DFT-r2SCAN predicts that the Σ99 (771)[1-10] symmetric tilt grain boundary in fcc Cu (pulled along its normal at 0 K with the lateral lattice held, 66-site bicrystal 2.5 Å across at its narrowest with boundaries 12 Å apart, 450 eV cutoff, strain counted from the clean bicrystal's length, tension positive) (remark: a lower structure of the boundary exists; a rearranged structure's, as it has already given way in part) has a σ_nn(ε = 9%) of 9.1 GPa, a σ_nn(ε = 12%) of 13.3 GPa, a σ_nn(ε = 15%) of 17.0 GPa, a σ_nn(ε = 18%) of 19.8 GPa, a σ_nn(ε = 19.5%) of 20.9 GPa and a σ_nn(ε = 20.25%) of 21.3 GPa.